DFT results

[PET-OMat-S (machine-learned potential)] Al4AsP2Sb (space group Pmm2), -1% biaxial strain parallel to (010): V/N = 23.3 A^3/atom
[PET-OMAD-S (machine-learned potential)] F10HfSn3 (space group Pmmm): V/N = 13.3 A^3/atom
[DFT-PBEsol] A-type lutetium sesquioxide (space group P-3m1): calculated smallest valence-to-conduction band gap at the same k-point = 3.764 eV; vs expt.: Lu2O3 (cubic, Ia-3): band gap = 5.8 eV
[MEAM (force field)] CoPd (space group P-3m1), -3% biaxial strain parallel to (0001) (remark: not the ground state): V/N = 12.6 A^3/atom